Calculated properties

According to DFT (r2SCAN), rhombohedral MgIn2O4 (R3m) has a bulk modulus B_0 of 147 GPa.